Simulation summary

- hydroxylated monoclinic ZrO2(-111), with 4.5 bridging OH per nm², ordered monolayer of the silanetriol C6H8O3Si (O-H* + R-Si(OH)3 → O-Si(OH)2R* + H2O, R = phenyl), 4.51 molecules per nm², 2 per cell: BEEF-vdW on rev-vdW-DF2 geometries (remark: this kind of calculation missed its lab check; such changes were mostly too negative; the silanes aren't cross-linked; includes a rearrangement of the surface) coating-induced work function change Δφ from the vacuum level shift under flat-band conditions -0.32 eV
- bare Rh(111), ordered monolayer of the carboxylic acid C7H5F9O2 (R-COOH → RCOO* + ½ H2, R = 1H,1H,2H,2H-perfluorohexyl), 3.22 molecules per nm², 2 per cell: BEEF-vdW on rev-vdW-DF2 geometries (remark: this kind of calculation missed its lab check; such changes were mostly too negative) Φ_coated − Φ_uncoated 0.73 eV